manganese copper aluminum carbide Mn4CuAlC2 [P-6m2, No. 187] by r2SCAN+SOC -> magnetocrystalline anisotropy constant 0.037 MJ/m³, magnetic anisotropy energy (MAE) 0.0052 meV per magnetic atom
Ni5PtZn2 [Cmmm] by r2SCAN+SOC -> magnetocrystalline anisotropy constant 0.073 MJ/m³, magnetic anisotropy energy (MAE) 0.0086 meV per magnetic atom
manganese silicide Mn2Si [I4/mmm, No. 139] by r2SCAN+SOC -> magnetocrystalline anisotropy constant 0.89 MJ/m³, magnetic anisotropy energy (MAE) 0.10 meV per magnetic atom
1T-Gd2CCl2 by r2SCAN+SOC -> magnetocrystalline anisotropy constant 0.17 MJ/m³, magnetic anisotropy energy (MAE) 0.059 meV per magnetic atom
intermetallic CrMn3Ni12 [P4/mmm, No. 123] by r2SCAN+SOC -> magnetocrystalline anisotropy constant -0.0085 MJ/m³, magnetic anisotropy energy (MAE) -0.0006 meV per magnetic atom
Cr4ZnC2P [P-6m2, No. 187] by r2SCAN+SOC -> magnetocrystalline anisotropy constant 0.78 MJ/m³, magnetic anisotropy energy (MAE) 0.11 meV per magnetic atom
scandium iron carbide ScFe2C2 [Fddd, No. 70] by r2SCAN+SOC -> magnetocrystalline anisotropy constant 0.15 MJ/m³, magnetic anisotropy energy (MAE) 0.024 meV per magnetic atom
YFe2As2 [I4/mmm] by r2SCAN+SOC -> magnetocrystalline anisotropy constant 0.57 MJ/m³, magnetic anisotropy energy (MAE) 0.16 meV per magnetic atom
V4SnC2S [P-6m2, No. 187] by r2SCAN+SOC -> magnetocrystalline anisotropy constant 0.036 MJ/m³, magnetic anisotropy energy (MAE) 0.011 meV per magnetic atom
intermetallic CrFe3 [Cmmm, No. 65] by r2SCAN+SOC -> magnetocrystalline anisotropy constant 0.045 MJ/m³, magnetic anisotropy energy (MAE) 0.0032 meV per magnetic atom, μ₀H_a 0.065 T, hardness parameter κ 0.14, BH_max limit 87 kJ/m³
chromium gallium carbide Cr2GaC [P63/mmc, No. 194] by r2SCAN+SOC -> magnetocrystalline anisotropy constant -0.46 MJ/m³, magnetic anisotropy energy (MAE) -0.068 meV per magnetic atom
intermetallic TaNi9In2 [P4/mmm, No. 123] by r2SCAN+SOC -> magnetocrystalline anisotropy constant 0.0094 MJ/m³, magnetic anisotropy energy (MAE) 0.0022 meV per magnetic atom
titanium vanadium telluride TiV2Te6 [C2/m, No. 12] by r2SCAN+SOC -> magnetocrystalline anisotropy constant 0.54 MJ/m³, magnetic anisotropy energy (MAE) 0.40 meV per magnetic atom
intermetallic Sc3MnFe8 [R3m, No. 160] by r2SCAN+SOC -> magnetocrystalline anisotropy constant -0.11 MJ/m³, magnetic anisotropy energy (MAE) -0.013 meV per magnetic atom
CsFeP2O7 [P21/c] by r2SCAN+SOC -> magnetocrystalline anisotropy constant 0.0067 MJ/m³, magnetic anisotropy energy (MAE) 0.0066 meV per magnetic atom
calcium titanium palladium arsenide Ca2TiPd3As4 [P-4m2, No. 115] by r2SCAN+SOC -> magnetocrystalline anisotropy constant -0.031 MJ/m³, magnetic anisotropy energy (MAE) -0.037 meV per magnetic atom
ScCoPdGa [F-43m] by r2SCAN+SOC -> magnetocrystalline anisotropy constant -0.55 MJ/m³
intermetallic Cr2CoRh [Pmmm, No. 47] by r2SCAN+SOC -> magnetocrystalline anisotropy constant 1.01 MJ/m³, magnetic anisotropy energy (MAE) 0.11 meV per magnetic atom
MgMnPd6 [P4/mmm] by r2SCAN+SOC -> magnetocrystalline anisotropy constant -0.15 MJ/m³, magnetic anisotropy energy (MAE) -0.11 meV per magnetic atom
intermetallic Ta4Mo3Fe [Pmmm, No. 47] by r2SCAN+SOC -> magnetocrystalline anisotropy constant 0.32 MJ/m³, magnetic anisotropy energy (MAE) 0.26 meV per magnetic atom
Hf6MnCo5 [Cmmm] by r2SCAN+SOC -> magnetocrystalline anisotropy constant 0.76 MJ/m³, magnetic anisotropy energy (MAE) 0.18 meV per magnetic atom, μ₀H_a 7.3 T, hardness parameter κ 3.73, BH_max limit 14 kJ/m³
chromium nickel germanide CrNiGe [P-62m, No. 189] by r2SCAN+SOC -> magnetocrystalline anisotropy constant 0.12 MJ/m³, magnetic anisotropy energy (MAE) 0.031 meV per magnetic atom
intermetallic Fe2ZrGa [Pmma, No. 51] by r2SCAN+SOC -> magnetocrystalline anisotropy constant 0.60 MJ/m³, magnetic anisotropy energy (MAE) 0.11 meV per magnetic atom
vanadium fluoride VF3 [I41/a, No. 88] by r2SCAN+SOC -> magnetocrystalline anisotropy constant -0.0073 MJ/m³, magnetic anisotropy energy (MAE) -0.0032 meV per magnetic atom